Simulation summary

La2RhNi8Al (Cmmm), neutral Ni vacancy (next to 1 Al, 3 La, 7 Ni and 1 Rh), 36-atom cell, from the pure elements
functional: PBEsol
E_f: 1.06 eV

CaPt3P (I4mm), neutral P vacancy, 25-atom cell, from the pure elements
functional: r2SCAN
E_f: 2.55 eV

Ag7Al (C2/m, monoclinic), Al_Ag[0] (next to 12 Ag), in the silver-rich limit, using a cell of 32 atoms
functional: r2SCAN
remark: doubtful
E_f: -0.14 eV

UV2 (Fd-3m, cubic), Va_V[0], in the vanadium-rich limit, using a cell of 24 atoms
functional: r2SCAN
E_f: -0.53 eV